| Compound | Symmetry | Case | Theory | Remark | Electron affinity [eV] |
|---|---|---|---|---|---|
| SrCd2P2 | - | (0001) film, ca. 15 Å thick, in the ordered crystal's own setting, outermost Cd sites occupied by Pb | PBEsol | - | 3.2 |
| ordered In0.5Ga0.5As | P3m1 | (11-20) surface, 8.3 Å thick | PBE | - | 3.8 |
| GeSb2Te4 | R3m | sheet, 1L | optB88-vdW | doubtful | 4.5 |
| Hg2ZnS2Se | P3m1 | (11-20) surface, 4.2 Å thick | LDA | - | 4.4 |
| In2GaP2As | Imm2 | (100) surface, 8.3 Å film | HSE06@PBE | - | 3.7 |
| PbSnSSe | R3m | (11-20) surface, 8.4 Å thick | HSE06 | - | 3.4 |
| Hf4PtS8Se2 | Cm | sheet, 1L | PBE+D3(BJ) | - | 5.0 |
| MoW3S4Se4 | - | sheet | PBE | doubtful | 4.1 |